Calculations on MoPt (No. 187) with WC yield an atomic volume of 15 A^3/atom.
Experimentally, LiF (NaCl structure, Fm-3m) at ambient pressure has a density of 2.638 g/cm³. Calculations on LiF (No. 216) (external pressure of 6 GPa) with GGA-PBEsol yield a ρ of 2.354 g/cm^3, a ⟨dNN⟩ of 1.811 Å and a closest interatomic contact involving lithium of 1.811 Å.
Calculations on hexagonal NiSe (No. 194) (+2% biaxial (0001) strain at constant perpendicular cell length) with GGA-PBE yield a N(E) within ~0.2 eV of EF of 0.772 states/eV per atom, a strain energy of 9.872 meV/atom and an avg. in-plane stress (+ = tension) of 5.026 GPa.
Calculations on InGaAlN₃ (No. 156) with RPBE yield an atomic volume of 13 A^3/atom.
Calculations on HfTaN₂ (No. 187) ([0001] axis strained by +1.5%, remaining dimensions unchanged) with GGA-PBEsol yield a N(E) within ~0.2 eV of EF of 0.307 states/eV per atom, a Fermi-surface average of vF of 5.003 10⁵ m/s, a strain energy of 4.357 meV/atom and a tension-positive uniaxial stress of 8.841 GPa.
With LDA, we obtain for PbSnCdSe3 (I4mm) (at 4 GPa) a theoretical electronic band gap of 0.0 eV.
Calculations on YYbAl2O6 (P-3m1) (+2.4% shear strain between [1-100] and [0001]) with GGA-PBEsol yield an electron effective mass m* of 0.39 m_e.
Calculations on InNi₂BiSb₂ (No. 160) with PET-OMat-S (machine-learned potential) (remark: without LO-TO splitting) yield a highest optical phonon frequency at Γ of 172 cm^-1.